Simulation summary

Ti6NO2 (P-31m, No. 162), neutral B_i defect, 27-site supercell, all Δμ = 0 relative to the elemental phases by AM05 (remark: doubtful: it includes the strain energy of another functional's geometry) → energy of formation -0.58 eV
Au9Ag2Sn (P4/mmm, No. 123), neutral Ag_Au defect (site 3 of 4), 24-site supercell, all Δμ = 0 relative to the elemental phases by PBEsol → energy of formation -0.07 eV
Ca3Mg4Ge4 (C2/m, No. 12), neutral V_Mg defect, 33-site supercell, all Δμ = 0 relative to the elemental phases by LDA (remark: doubtful: it includes the strain energy of another functional's geometry) → energy of formation 1.28 eV
Sr3Ir4Sn4 (I-42m, No. 121), neutral Sn_Ir defect, 33-site supercell, all Δμ = 0 relative to the elemental phases by r2SCAN+SOC (remark: doubtful: it includes the strain energy of another functional's geometry) → energy of formation 1.30 eV
Ca2Mg6Y (P6/mmm, No. 191), neutral V_Mg defect, 27-site supercell, all Δμ = 0 relative to the elemental phases by LDA (remark: doubtful: it includes the strain energy of another functional's geometry) → energy of formation 1.26 eV
SnGe5Te6 (Pm, No. 6), neutral V_Te defect (site 1 of 4), 24-site supercell, all Δμ = 0 relative to the elemental phases by r2SCAN+SOC (remark: doubtful: it includes the strain energy of another functional's geometry) → energy of formation 1.64 eV
CuInW2O8 (P2, No. 3), neutral W_i defect, 24-site supercell, all Δμ = 0 relative to the elemental phases by WC (remark: doubtful: it includes the strain energy of another functional's geometry) → energy of formation 2.97 eV
MgAg2TiSe4 (I-4, No. 82), neutral V_Se defect, 32-site supercell, all Δμ = 0 relative to the elemental phases by LDA (remark: doubtful: it includes the strain energy of another functional's geometry) → energy of formation 3.35 eV